Computed values

HfZrCTe (P-3m1, no. 164) was studied in r2SCAN meta-GGA, where its EFG Vzz (Hf) equals 6.72 ×10²¹ V/m², its EFG asymmetry parameter η at the Hf site equals 0.00, its magnitude of the Hf quadrupole coupling constant equals 548 MHz, its highest pure quadrupole resonance frequency of hafnium equals 117 MHz, its EFG Vzz (Zr) equals 3.51 ×10²¹ V/m² and its EFG asymmetry parameter η at the Zr site equals 0.00.

La3Ag3Au2 (P-62m, no. 189) was studied in r2SCAN meta-GGA, where its real part of the dielectric function at 633 nm equals -5.6 and its imaginary dielectric function ε2(633 nm) equals 14.

LaZnIn4 (P2_1/m, no. 11) was studied in r2SCAN meta-GGA, where its indium 5s occupation number per atom equals 1.2, its In 5s-band center vs. EF (occupied states) equals -5.45 eV, its indium 5p occupation number per atom equals 2.1 and its In 5p-band center vs. EF (occupied states) equals -3.27 eV.

Within r2SCAN meta-GGA, LaCo5Si3 (Cmcm, no. 63) is found to have a Co–Si nearest-neighbor distance of 2.23 angstrom, a shortest Co–Co bond length of 2.30 angstrom and a La–Si nearest-neighbor distance of 3.12 angstrom.

MnRu5Ga4 (P4/mmm, no. 123) was studied in r2SCAN meta-GGA, where its avg. Bader charge (Mn) equals 0.74 e, its avg. Bader charge (Ru) equals -0.58 e and its avg. Bader charge (Ga) equals 0.54 e.

Within r2SCAN+rVV10, Sc4Te4Se (C2/m, no. 12) is found to have an avg. Bader charge (Sc) of 1.61 e, an avg. Bader charge (Te) of -1.22 e and an avg. Bader charge (Se) of -1.58 e.

LaTiPd6 (P4/mmm, no. 123) was studied in r2SCAN meta-GGA, where its imaginary part of the dielectric constant due to interband transitions at 0.5 eV equals 8.9, its imaginary part of the dielectric constant due to interband transitions at 0.75 eV equals 8.6, its imaginary part of the dielectric constant due to interband transitions at 1 eV equals 14, its imaginary part of the dielectric constant due to interband transitions at 1.25 eV equals 25, its imaginary part of the dielectric constant due to interband transitions at 1.5 eV equals 34 and its imaginary part of the dielectric constant due to interband transitions at 2 eV equals 31.

SrPd2Ag10 (Fmmm, no. 69) was studied in r2SCAN meta-GGA, where its width of the hyperbolic region equals 0.00 eV and its average imaginary part of the interband relative permittivity (800–2500 nm) equals 34.